DFT results

GGA-PBEsol run on tetragonal barium metaantimonate in P4/mmm, +2% biaxial strain in the (001) plane finished: lowest zone-center optical phonon frequency (negative if imaginary) = 98.77 1/cm
HSE run on triclinic MgBi4O8 in P-1, -1% biaxial strain in the (001) plane finished: lowest zone-center optical phonon frequency (negative if imaginary) = 21.17 1/cm
DFT-LDA run on monoclinic MoBiAs in C2/m finished: lowest zone-center optical phonon frequency (negative if imaginary) = 55.34 1/cm
vdW-DF2 run on Zn2Cd3SSe4 in Imm2, +1.5% biaxial strain in the (001) plane finished: lowest zone-center optical phonon frequency (negative if imaginary) = 34.36 1/cm
MACE-MPA-0 (machine-learned potential) run on orthorhombic zinc tin trioxide in Amm2 finished: lowest zone-center optical phonon frequency (negative if imaginary) = 40.93 1/cm
HSE run on Ba2NiAgN in P4/mmm finished: lowest zone-center optical phonon frequency (negative if imaginary) = 45.61 1/cm
HSE run on Ti2Rh in I4/mmm, +1% biaxial strain in the (100) plane, other dimensions held finished: lowest zone-center optical phonon frequency (negative if imaginary) = 168.8 1/cm
PET-MAD-S 1.6 (machine-learned potential) run on rhombohedral Sr2Sc in R-3m finished: lowest zone-center optical phonon frequency (negative if imaginary) = 41.13 1/cm
HSE run on tetragonal SrLa2Te2F4 in I4/mmm finished: lowest zone-center optical phonon frequency (negative if imaginary) = 62.49 1/cm
HSE run on GaAlAsSb in Pmc21, +0.5% biaxial strain in the (100) plane finished: lowest zone-center optical phonon frequency (negative if imaginary) = 54.74 1/cm
GGA-PBEsol run on rhombohedral Cd3HgTe4 in R3m, +0.75% uniaxial strain along [1-100] finished: lowest zone-center optical phonon frequency (negative if imaginary) = 19.86 1/cm
GGA-PBEsol run on HfNbTa2Ge2 in Cmcm, at 2.5 GPa finished: lowest zone-center optical phonon frequency (negative if imaginary) = -50.00 1/cm